Computed values

DFT (PBE) run on GeSi3 in R3m finished: lowest optical-branch frequency at the BZ center (negative for an imaginary mode) = 94.10 1/cm
PET-OMat-S+D3(BJ) (machine-learned potential) run on ordered In₀.₂₅Ga₀.₇₅Se₀.₇₅S₀.₂₅ in #156 finished: lowest optical-branch frequency at the BZ center (negative for an imaginary mode) = 21.00 1/cm
SevenNet-0 (machine-learned potential) run on ordered In₀.₅Ga₀.₅S₀.₅Se₀.₅, 2D slab, -1.5% in-plane biaxial strain finished: lowest optical-branch frequency at the BZ center (negative for an imaginary mode) = 34.16 1/cm
DFT (PBEsol) run on Sr₂NCl (strontium nitride chloride) in #166, (0001) biaxial strain, ε∥ = +2%, ε⊥ = 0 finished: lowest optical-branch frequency at the BZ center (negative for an imaginary mode) = 102.4 1/cm, ⟨ε∞⟩ = 4.787, long-wavelength refractive index n∞ averaged over polarisation directions = 2.188
PET-OMat-S (machine-learned potential) run on FeCoNi2 in Pmma finished: lowest optical-branch frequency at the BZ center (negative for an imaginary mode) = 140.3 1/cm
DFT (r2SCAN) run on MnP-type nickel monosilicide, +2.4% uniaxial strain parallel to [001] finished: lowest optical-branch frequency at the BZ center (negative for an imaginary mode) = 157.6 1/cm
DFT (PBE) run on ScTaO₄ (scandium tantalate) in #115 finished: lowest optical-branch frequency at the BZ center (negative for an imaginary mode) = -131.3 1/cm
PET-OMat-S (machine-learned potential) run on chalcopyrite ZnSnAs2 in I-42d, at 6 GPa finished: lowest optical-branch frequency at the BZ center (negative for an imaginary mode) = 42.57 1/cm